Simulation summary

Bi substituting for Te (3-fold site) in a sheet of Sb2Te3 (1 in 21) was studied in r2SCAN meta-GGA, where its lattice parameter a equals 4.290 angstrom, its out-of-plane distance between the outermost atoms equals 7.610 angstrom, its average distance from the dopant site to its 3 nearest neighbors equals 3.002 angstrom and its ΔA_atom/A_atom equals -0.211 %.
C substituting for Ge in SiGe [R-3m] (under -1% of biaxial strain in the (0001) plane ({111} on the underlying cubic axes), 1 in 14) was studied in GGA-PBEsol, where its lattice parameter a equals 3.893 angstrom, its cell length c equals 18.86 angstrom, its average distance from the dopant site to its 4 nearest neighbors equals 2.017 angstrom and its change in average atomic volume equals -2.314 %.